First-principles data

HIO3 (space group P212121), holes; r2SCAN + spin-orbit coupling; thermoelectric power (TEP) at 600 K with doping of 1e+18 per cubic centimetre: 770 uV/K; thermoelectric power (TEP) at 600 K with doping of 1e+19 per cubic centimetre: 572 uV/K; thermoelectric power (TEP) at 600 K with doping of 1e+20 per cubic centimetre: 374 uV/K; thermoelectric power (TEP) at 600 K with doping of 1e+21 per cubic centimetre: 183 uV/K